indium gallium aluminum phosphide InGaAlP3 in Imm2, no. 44, (001)-plane biaxial strain: +1.5% by PBE+D3(BJ) => calculated VBM–CBM gap 1.33 eV
TiSTe, 2D sheet by RPBE => calculated VBM–CBM gap 0.00 eV
Sc3BSn in Pm-3m, no. 221, uniaxial strain ∥ [111]: -2% by DFT (PBEsol) => calculated VBM–CBM gap 0.00 eV
Ge2Au2Te5 in P-3m1, no. 164 by HSE03 => calculated VBM–CBM gap 0.00 eV
tantalum niobium selenide TaNbSe5 in P2/m, no. 10 by DFT (r2SCAN) => calculated VBM–CBM gap 0.00 eV
ordered NaTa0.5Nb0.5O3 in C2, no. 5 by DFT-LDA => calculated VBM–CBM gap 3.84 eV
manganese bismuth (MnBi) in P63/mmc, no. 194, (11-20)-plane biaxial strain: -2.25% by DFT-LDA => calculated VBM–CBM gap 0.00 eV [experiment: unstrained MnBi (low-temperature phase, NiAs type, P63/mmc): band gap 0 eV (metallic, no gap)]
In2GaAlS6 in R3 by DFT (PBEsol) => calculated VBM–CBM gap 0.91 eV
TiTa2NbN4 in R3m, at 2 GPa by DFT (PBE) => calculated VBM–CBM gap 0.00 eV
CsCl-type cesium hydride in Pm-3m, no. 221 by DFT (r2SCAN) => calculated VBM–CBM gap 3.16 eV [experiment: CsH (Fm-3m): band gap 4.4 eV (at zero pressure)]
BaSrZrTiO6 in F-43m, +2% biaxial strain in the (001) plane, other dimensions held by B3LYP => calculated VBM–CBM gap 4.06 eV
TiSiC2 in R3m, no. 160, constrained to the HfSiC2 lattice by DFT (PBE) => calculated VBM–CBM gap 1.24 eV